{"compound": "TiAlN2", "space_group": "I41/amd", "system": "Br trapped at a vacancy of Ti, Br next to 6 N and 3 Ti and 1 Al, one Al atom moved from its own site to a site of Ti, including the vacancy's formation, Br taken from HBr with release of H2, removed Ti referred to the pure element", "method": "RPBE on rescaled r²SCAN geometries", "remark": "not checked against measurements", "solution energy without ZPE correction [eV]": 10.13, "solution energy with zero-point vibrational energy (ZPVE) evaluated at the r2SCAN level [eV]": 10.15}
{"compound": "an O vacancy near the interface of orthorhombic HfO2(100) on amorphous SiO2", "system": "3.0 Å into the orthorhombic HfO2 from interface 1, total charge 0, reaction: among the atoms of the O vacancy + H2, a step that breaks Hf-H and forms Hf-H and Hf-H", "method": "r²SCAN+rVV10", "remark": "one path at one site in one model; the start was held apart, and is no minimum; not checked against measurements", "energy of the initial state with respect to the neutral site plus free H2 [eV]": -0.65}
{"compound": "the reaction Ir(Me-amd)(CO)2* → Ir(CO)2* + Me-amd* on Ir(111) precovered with 5.6 NH per nm²", "system": "1.61 nm² cell, Me-amd: N,N'-dimethylacetamidinate", "method": "harmonic transition-state theory on rev-vdW-DF2", "remark": "this method missed its lab check on clean surfaces' barriers; the layer has a lower arrangement that the search missed; the layer rearranges into a higher form than its reference, and a lower one may exist; the search may have missed a lower arrangement of the layer; may be too fast, as any rise to the separated fragments isn't counted", "log10 k_fwd (s⁻¹) at 200 °C": 9.7, "log10 k_fwd (s⁻¹) at 300 °C": 10.4, "log10 k_fwd (s⁻¹) at 400 °C": 10.9, "common logarithm of the reaction probability per surface collision from the gas phase at 300 °C, layer blocking not included": 0.0}
{"compound": "bixbyite Sc2O3", "system": "complex formed by oxygen-site fluorine and oxygen-site fluorine, charge -2, atom: F with 3 Sc at 2.13 to 2.19 Å, 1 F at 2.38 Å and 3 O at 2.40 to 2.74 Å, part of the defect", "method": "PBEsol ΔSCF on r²SCAN geometries", "remark": "such values missed their lab check, which had only other elements", "F 1s binding energy minus that of fluorine substituting for oxygen in charge state +1 [eV]": -2.21}
{"compound": "monoclinic ZrO2", "system": "nitrogen interstitial, spin magnetic moments of 1 and 0 μB in charge states +4 and +3, respectively, metastable in charge state +4", "method": "DFT-HSE06", "remark": "one charge is never the lowest (negative U); from an extrapolated curve; such values missed their lab check", "energy released on relaxing charge state +4 from the equilibrium geometry of charge state +3 to its own [eV]": 1.03, "Huang-Rhys parameter for charge state +4, from the relaxed geometry of charge state +3": 27}
{"compound": "single tin adatom on a bare MgO(100) surface", "method": "transition-state theory on PBEsol with r²SCAN+rVV10's prefactor", "remark": "the same calculation in r2SCAN+rVV10 missed its lab check on barriers; assumes that the spin changes freely along the path", "jump rate per path along the easiest diffusion direction at 25 °C [s⁻¹]": 360, "jump rate per path along the easiest diffusion direction at 100 °C [s⁻¹]": 29000, "jump rate per path along the easiest diffusion direction at 250 °C [s⁻¹]": 4.3e+06, "jump rate per path along the easiest diffusion direction at 400 °C [s⁻¹]": 6.9e+07}
{"compound": "ZrC", "space_group": "#225", "system": "tensile loading in the [110] direction, uniaxial stress state", "method": "DFT-PBEsol", "remark": "past the first instability in r2SCAN", "σ_true (tension, ε = 15%) [GPa]": 42.6, "σ_true (tension, ε = 17.5%) [GPa]": 46.5, "σ_true (tension, ε = 20%) [GPa]": 49.5, "σ_true (tension, ε = 22.5%) [GPa]": 51.8, "σ_true (tension, ε = 25%) [GPa]": 53.3, "σ_true (tension, ε = 27.5%) [GPa]": 54.2}
{"compound": "SnF4(001)", "system": "reaction Sn(OCH3)2* + F* + Si(CH3)3(OCH3)(g) → Sn(OCH3)3* + SiF(CH3)3(g) at a top Sn atom (originally bonded to 6 F), 1.65 nm² supercell", "method": "ωB97M-V//r²SCAN+rVV10", "remark": "not checked against measurements", "reaction energy of ligand uptake [eV]": -0.37}
{"compound": "interstitial H near the interface of HfO2 on Ga-terminated GaAs(001)", "system": "0.1 Å into the GaAs from interface 2, the lower cation-terminated (001) face of GaAs against HfO2, bonded to 1 O at charge +1, bonded to 1 Ga + 1 Hf at charge -1", "method": "DFT-HSE06", "remark": "one site in one model; this method missed its lab check", "trap energy ET − EV for the +1/-1 transition, with respect to the GaAs valence band [eV]": 1.04, "(+1/-1) charge transition level below the CBM of GaAs [eV]": 0.21, "thermodynamic transition level ε(+1/-1) relative to the valence band maximum of amorphous HfO2 [eV]": 3.24, "(+1/-1) charge transition level below the CBM of amorphous HfO2 [eV]": 2.31}
{"compound": "amorphous oxide of In and Ga in the atomic ratio 1:1", "system": "O atom (neighbours In at 2.05 Å (which has 4 O), In at 2.16 Å (5 O), In at 2.31 Å (6 O), In at 2.35 Å (6 O); 2.18 Å from the defect) at an O vacancy (charge +2; the missing O was bonded to 3 In and 1 Ga; nearest metals In at 2.4 Å, In at 2.4 Å, Ga at 2.5 Å, In at 2.6 Å and Ga at 3.1 Å), 1 eV line broadening, absolute energy scale set by the measured peak of ZnO", "method": "r²SCAN with half a core hole", "remark": "not checked against measurements; a learned potential made the glass; includes a lasting rearrangement of the glass", "oxygen K-edge photoabsorption cross section at peak 1 of 3 [Mb]": 1.27, "O K-edge XAS intensity at the top of peak 2 of 3 (as a cross section) [Mb]": 0.76, "O K-edge XAS peak height (absolute cross section, 3rd of 3 peaks) [Mb]": 0.63}
{"compound": "Cl loss from adsorbed Si2Cl6 to give SiCl2SiCl3* and Cl* on the Co/Si termination of CoSi(100) after preadsorption of 3.4 CO/nm²", "system": "supercell area of 1.17 nm²", "method": "harmonic transition-state theory on optB88-vdW//rev-vdW-DF2", "remark": "the same calculation in rev-vdW-DF2 missed its lab check on clean surfaces' barriers; may be too fast, as any rise to the separated fragments isn't counted", "log10 k_fwd (s⁻¹) at 200 °C": 11.6, "log10 k_fwd (s⁻¹) at 300 °C": 11.8, "log10 k_fwd (s⁻¹) at 400 °C": 11.9}
{"compound": "the aqueous cleavage of the Si-C bond of Si(OH)3-CH3 (a cluster model of a low-k organosilicate) by OH⁻", "system": "2 further explicit waters, etchant at 1 mol/L, associative path", "method": "ωB97M-V/SMD//B3LYP-D4", "remark": "this method missed its lab check", "Gibbs energy change ΔG for forming the prereaction complex from the separated reactants at 25 °C [kJ mol⁻¹]": -9.1, "ΔG of TS1 for Si-O bond formation at 25 °C with respect to the separate reactants [kJ mol⁻¹]": 38.2, "ΔG(separated reactants → intermediate adduct) at 25 °C [kJ mol⁻¹]": 25.4, "Gibbs free energy of TS2 (Si–C bond cleavage with H transfer) relative to the separated reactants at 25 °C [kJ mol⁻¹]": 113.4, "G(product complex) − G(separated reactants) at 25 °C [kJ mol⁻¹]": -99.6}
{"compound": "zinc-blende SiGe", "space_group": "F-43m", "system": "Cd on Si's site, an ordered alloy, charge -1, spin 1/2, about Cs symmetry, nucleus: Ge with 3 Si at 2.37 to 2.38 Å and 1 Cd at 2.63 Å, with the most spin", "method": "DFT-HSE06", "remark": "sensitive to the k-mesh", "∫(ρ↑ − ρ↓) dV over the atom's Voronoi cell [electrons]": 0.299, "l = 0 projected spin population in the atom's PAW sphere [electrons]": 0.014, "p contribution to the site's PAW-sphere spin magnetisation [electrons]": 0.164, "d contribution to the site's PAW-sphere spin magnetisation [electrons]": 0.001}
{"compound": "O interstitial near the o-Hf0.5Zr0.5O2(100)/a-SiO2 interface", "system": "3.0 Å into the orthorhombic Hf0.5Zr0.5O2 from interface 2, bonded to 1 Hf + 2 Zr at charge +1, bonded to 1 Hf + 2 Zr at charge -2", "method": "TASK", "remark": "one site in one model; shallow levels aren't counted; includes a wider rearrangement of the stack; the defect moves or rebonds away from this site; its depth differs with its charge", "stable charge state with the Fermi level at the VBM of orthorhombic Hf0.5Zr0.5O2 [e]": 1, "stable charge q for EF at the CBM of orthorhombic Hf0.5Zr0.5O2 [e]": -2}
{"compound": "NbOI2-type monolayer of NbOClBr (Cl above, Br below)", "system": "uniform switching path, fixed lattice constants", "method": "DFT-r2SCAN", "remark": "not checked against measurements", "ferroelectric switching barrier [meV per 8-atom cell]": 27.81}
{"compound": "C", "space_group": "Fd-3m", "system": "Cd on C's site, charge 0, spin 1, about C3v symmetry, nucleus: Cd with 12 C at 1.89 to 2.57 Å, part of the defect, 1.92 Å from the atom with the most spin", "method": "DD-PBE0 on HSE06 geometries", "remark": "the isotropic part lacks core polarization", "isotropic part of the hyperfine interaction with cadmium-111 [MHz]": 335, "¹¹¹Cd dipolar hyperfine constant A_dip (A∥ = A_iso + 2A_dip) [MHz]": 81.6}
{"compound": "amorphous oxide of In and Ga in the atomic ratio 2:1", "system": "In atom (bonded to 6 O at 2.11 to 2.28 Å), melt-quench model no. 5, without defects", "method": "r²SCAN with semicore states", "remark": "such values missed their lab check, which had only other elements; a learned potential made the glass", "C_Q(¹¹⁵In) [MHz]": 182}
{"compound": "amorphous Ga-Zn oxide (Ga:Zn = 1:5)", "system": "O atom (neighbours Ga at 1.90 Å (which has 4 O), Zn at 1.96 Å (4 O), Zn at 1.98 Å (4 O), Zn at 2.36 Å (5 O)), defect-free, quenched sample 4", "method": "r²SCAN ΔSCF", "remark": "not checked against measurements; a learned potential made the glass", "O 1s binding energy relative to the average for oxygen in the defect-free film [eV]": 0.37}
{"compound": "CH3N(CH2)CH2CH2N(CH3)CH3 adsorbed on Al/Co-terminated CoAl(110) precovered with 4.4 AlCl per nm²", "system": "0.91 nm² cell", "method": "optB88-vdW//rev-vdW-DF2", "remark": "the same calculation in rev-vdW-DF2 missed its lab check on clean surfaces", "E_form (ref. CH4(g), NH3(g), H2(g)) [eV]": 4.82, "change in E_ads with respect to the pristine surface (positive = less strongly bound) [eV]": 0.11}
{"compound": "amorphous 3:1:1 indium-gallium-zinc oxide", "system": "Ga atom (bonded to 4 O at 1.80 to 1.92 Å), melt-quench model no. 7, without defects", "method": "r²SCAN with semicore states", "remark": "such values missed their lab check; a learned potential made the glass", "nuclear quadrupole coupling constant C_Q of ⁷¹Ga [MHz]": 26.3}
{"compound": "glassy Ga2O3", "system": "Ga atom (bonded to 4 O; 3.77 Å from the defect) at an O vacancy with one H 2.5 Å away (charge -1; as H on metal; the missing O was bonded to 3 Ga; the metals nearest to the vacant site are Ga at 1.1 Å, Ga at 1.6 Å, Ga at 2.5 Å, Ga at 3.1 Å and Ga at 3.4 Å)", "method": "LAK on r²SCAN geometries", "remark": "such values missed their lab check; a learned potential made the glass; metals trap two of the electrons", "nuclear quadrupole coupling constant C_Q of ⁷¹Ga [MHz]": -16.9}
{"compound": "CH3O* dissociation to CH3* + O* over Si-terminated HfSi(210) (lattice constants b < c < a)", "method": "harmonic transition-state theory on r²SCAN+rVV10//rev-vdW-DF2", "remark": "the same calculation in rev-vdW-DF2 missed its lab check on barriers; a structure isn't fully relaxed", "log10 k_fwd (s⁻¹) at 200 °C": -0.2, "log10 k_fwd (s⁻¹) at 300 °C": 2.1, "log10 k_fwd (s⁻¹) at 400 °C": 3.7, "log10 of the reverse rate coefficient in s⁻¹ per surface site at 300 °C, for unit coverages of the reacting species": -6.1}
{"compound": "amorphous InGaZnO4 capped with amorphous Al2O3", "system": "O atom (bonded to 1 Ga at 1.91 Å, 1 Sn at 2.03 Å and 1 In at 2.14 Å; bonded to the added Sn; 1.5 Å into the amorphous InGaZnO4 from the interface) at Sn on Ga's site with added F (charge 0; 2.8 Å into the amorphous InGaZnO4 from the interface) in a stack", "method": "PBEsol ΔSCF on HSE06 geometries", "remark": "atoms' shifts narrowly missed their lab check; one small model of the interface; includes a wider rearrangement of the stack", "EB(O 1s, with defect) − EB(O 1s, same atom without defect) [eV]": 0.36, "initial-state contribution to the O 1s core-level shift relative to the same atom without the defect [eV]": 0.76, "final-state contribution to the O 1s core-level shift relative to the same atom without the defect [eV]": -0.40}
{"compound": "Pt(111) (clean surface)", "system": "Ta atom (in Cl4Ta; bonded to 4 Cl, and to 3 Pt of the surface) of the adsorbed product of the step TaCl5 → TaCl4* + Cl*, surface coverage 0.94 nm⁻²", "method": "r²SCAN ΔSCF on r²SCAN+rVV10 geometries", "remark": "not checked against measurements; the program warned about the relaxation's electronic state; the product may have lower forms; less sure for a transition metal in a compound", "shift in Ta 4f7/2 core ionisation energy (binding energy plus adsorbate-free surface work function) relative to tantalum attached to 5 Cl in TaCl5 gas [eV]": -3.30, "initial-state Ta 4f7/2 binding energy shift (vs. Ta bound to 5 Cl in gaseous TaCl5, work function of the adsorbate-free surface added) [eV]": -0.47, "final-state (FS) term of the Ta 4f7/2 CLS (ref. Ta bound to 5 Cl in TaCl5 gas, adsorbate-free surface WF added) [eV]": -2.83}